{"compound": "Y2ScInN4", "space_group": "R3m", "system": "+0.75% shear strain between [1-100] and [0001]", "method": "SevenNet-0+D3(BJ) (machine-learned potential)", "strain energy E_s [meV per atom]": 0.178, "σ_shear [GPa]": 0.579}
{"compound": "SnSiO4", "space_group": "No. 31", "system": "+1% (001) biaxial strain", "method": "PET-OMat-S (machine-learned potential)", "strain energy E_s [meV per atom]": 2.202, "mean biaxial stress (tension positive) [GPa]": 3.420}
{"compound": "scotlandite (lead sulfite)", "system": "+1.5% (010) biaxial strain", "method": "PET-MAD-S 1.6 (machine-learned potential)", "strain energy E_s [meV per atom]": 2.113, "mean biaxial stress (tension positive) [GPa]": 1.452}
{"compound": "α-tungsten(VI) oxide", "space_group": "No. 129", "system": "+0.8% (001) biaxial strain", "method": "PET-MAD-S 1.6 (machine-learned potential)", "strain energy E_s [meV per atom]": 2.172, "mean biaxial stress (tension positive) [GPa]": 3.114}
{"compound": "In5P3As2", "space_group": "No. 160", "system": "+2.4% (0001) biaxial strain", "method": "PBEsol", "strain energy E_s [meV per atom]": 11.53, "mean biaxial stress (tension positive) [GPa]": 2.823}
{"compound": "P-gold(I) bromide", "system": "under uniaxial strain of -4.5% in the [100] direction", "method": "PBE+D4", "strain energy E_s [meV per atom]": 2.642, "applied uniaxial stress (σ > 0 for tension) [GPa]": -0.679}
{"compound": "SnC", "space_group": "P63mc", "system": "+3% biaxial strain in the (0001) plane, other dimensions held", "method": "SevenNet-0 (machine-learned potential)", "strain energy E_s [meV per atom]": 33.75, "mean biaxial stress (tension positive) [GPa]": 10.33}
{"compound": "ZnHgSSe", "space_group": "No. 25", "system": "-1.5% (001) biaxial strain", "method": "PBEsol", "strain energy E_s [meV per atom]": 2.090, "mean biaxial stress (tension positive) [GPa]": -0.917}
{"compound": "Bi2Sb2Se3STe2", "space_group": "No. 6", "system": "[100]–[010] shear strain: +2.25%", "method": "PBE+D3(BJ)", "strain energy E_s [meV per atom]": 1.267, "σ_shear [GPa]": 0.635}
{"compound": "SnGe3Se4", "space_group": "No. 6", "system": "uniaxial strain ∥ [100]: +2%, transverse dimensions constant", "method": "rev-vdW-DF2", "strain energy E_s [meV per atom]": 0.962, "applied uniaxial stress (σ > 0 for tension) [GPa]": 0.691}
{"compound": "Hf3VCN3", "space_group": "No. 107", "system": "-1% (001) biaxial strain", "method": "PET-OMat-S (machine-learned potential)", "strain energy E_s [meV per atom]": 4.107, "mean biaxial stress (tension positive) [GPa]": -5.900}
{"compound": "TaTi3Si2Ge2", "space_group": "No. 47", "system": "-3% (100) biaxial strain", "method": "PBE", "strain energy E_s [meV per atom]": 18.31, "mean biaxial stress (tension positive) [GPa]": -6.064}
{"compound": "WMoS3Se", "space_group": "No. 156", "system": "-1.5% (0001) biaxial strain", "method": "SevenNet-l3i5+D3(BJ) (machine-learned potential)", "strain energy E_s [meV per atom]": 6.528, "mean biaxial stress (tension positive) [GPa]": -3.975}
{"compound": "barium zinc oxysulfide (BaZnOS)", "space_group": "No. 63", "system": "+3.6% (100) biaxial strain", "method": "CHGNet 0.3.0 (machine-learned potential)", "strain energy E_s [meV per atom]": 10.68, "mean biaxial stress (tension positive) [GPa]": 2.369}
{"compound": "ZrTi3O8", "space_group": "C222", "system": "+3% uniaxial strain along [001], other dimensions held", "method": "GFN1-xTB (tight binding)", "strain energy E_s [meV per atom]": 6.978, "applied uniaxial stress (σ > 0 for tension) [GPa]": 6.624}
{"compound": "Ti2CN", "space_group": "No. 123", "system": "+2% (001) biaxial strain", "method": "LDA (VWN)", "remark": "doubtful: it includes the strain energy of another functional's geometry", "strain energy E_s [meV per atom]": 28.32}
{"compound": "Sb2OTe2", "system": "two-dimensional structure, +0.75% in-plane biaxial strain", "method": "PET-MAD-S 1.6+D3(BJ) (machine-learned potential)", "strain energy E_s [meV per atom]": 0.733, "mean in-plane stress (σ_xx + σ_yy)/2 (negative in compression) [N/m]": 0.321}
{"compound": "SnGeBi4Te8", "system": "sheet, +2% uniaxial strain in its plane, at right angles to a shortest lattice vector", "method": "PBEsol", "strain energy E_s [meV per atom]": 2.021, "uniaxial membrane stress (negative in compression) [N/m]": 1.477}
{"compound": "In2SeS", "space_group": "No. 160", "system": "+0.75% (0001) biaxial strain", "method": "PBE+D3(BJ)", "strain energy E_s [meV per atom]": 0.715, "mean biaxial stress (tension positive) [GPa]": 0.576}
{"compound": "Bi2Sb2SeTe5", "space_group": "R3m", "system": "-1.5% biaxial strain in the (0001) plane", "method": "MACE-MPA-0+D3(BJ) (machine-learned potential)", "strain energy E_s [meV per atom]": 2.606, "mean biaxial stress (tension positive) [GPa]": -0.891}
{"compound": "BiAlO3", "space_group": "R3m", "system": "+1.5% biaxial strain in the (0001) plane", "method": "PET-OMat-S (machine-learned potential)", "strain energy E_s [meV per atom]": 5.426, "mean biaxial stress (tension positive) [GPa]": 4.867}
{"compound": "WMoO4", "space_group": "No. 187", "system": "-3% (0001) biaxial strain", "method": "PBE+D3(BJ)", "remark": "doubtful", "strain energy E_s [meV per atom]": 47.45}
{"compound": "rhombohedral BTO", "system": "+1% (0001) biaxial strain", "method": "PBE", "strain energy E_s [meV per atom]": 2.003, "mean biaxial stress (tension positive) [GPa]": 2.610}
{"compound": "ZrTi2O6", "space_group": "No. 5", "system": "+0.75% (100) biaxial strain", "method": "CHGNet 0.3.0 (machine-learned potential)", "remark": "doubtful", "strain energy E_s [meV per atom]": 0.112, "mean biaxial stress (tension positive) [GPa]": 0.226}